DFT results

A film, in (010) orientation, of gadolinium silicide GdSi (approximately 8 Å thick) was studied in r2SCAN meta-GGA, where its calculated band gap equals 0.00 eV. The (110) surface plane of tetragonal Fe-Pd-Au compound Fe₂Pd₃Au (P4/mmm) (7.7 Å thin film) was studied in DFT (PBEsol), where its calculated band gap equals 0.00 eV. The (100) surface plane of orthorhombic Li₃ClI₂ (Imm2) (4.3 Å thin film) was studied in HSE12s, where its calculated band gap equals 5.84 eV. Within AM05, the (001) surface plane of orthorhombic Ca-Mg-In compound CaMgIn (Pnma) (4.4 Å thin film) is found to have a calculated band gap of 0.00 eV. monoclinic cesium strontium zinc sulfide Cs₂SrZn₂S₄ (C2/m) was studied in r2SCAN meta-GGA, where its calculated band gap equals 2.86 eV. Within sX-LDA, monoclinic CaAgAuGeS₄ (C2) is found to have a calculated band gap of 1.39 eV. Within HSE06 hybrid DFT, rhombohedral Sc₂SbTe (R3m) is found to have a calculated band gap of 0.00 eV. The (112̄0) surface plane of hexagonal scandium oxide Sc₃O (P6₃22) (8.4 Å thin film) was studied in HSE06 hybrid DFT, where its calculated band gap equals 0.00 eV.